Simulation summary

rVV10 gives monoclinic C₆H₁₄Cl₄CoAs₂ (P2₁/c) a largest local magnetic moment (spin contribution) of 2.415 μB.

PET-MAD-S 1.6+D3(BJ) (machine-learned potential) predicts that trigonal MgHgZnS₃ (P3m1) has an E_f of -0.99 eV atom⁻¹.

DFT (PBEsol) gives rhombohedral HfGaS₂ (R3̄m) a volume per atom of 22.1 Å³/atom.

MS2 gives Pb3CdSe4 (P4/mmm) (-3% uniaxial strain along [110]) a DOS near EF (about ±0.2 eV) of 0.021 states/eV per atom.

hybrid DFT (HSE06) predicts that Pb3CdS4 (I4/mmm) (remark: doubtful: it includes the strain energy of another functional's geometry) has a configurational energy (P4/mmm ordering taken as zero) of 7.258 meV per atom.

WC predicts that orthorhombic Li₂PbGeS₃Se (Cmc2₁) (Cm order with 39% unlike pairs) (remark: doubtful) has a conduction-band effective mass of 0.33 mₑ.

DFT (r2SCAN) gives trigonal Ni₄In₃Sn₃ (P3m1) a density of 8.321 g/cm^3, an average nearest-neighbor distance ⟨dNN⟩ of 2.555 angstrom, an a-axis lattice constant of 4.123 angstrom, a lattice parameter c of 12.68 angstrom and an average Ni-site bond length (8 nearest neighbors) of 2.642 angstrom.

hybrid DFT (HSE06) gives scheelite-type SrZnF₄ (+1% biaxial strain in the (100) plane) a computed electronic band gap of 7.55 eV.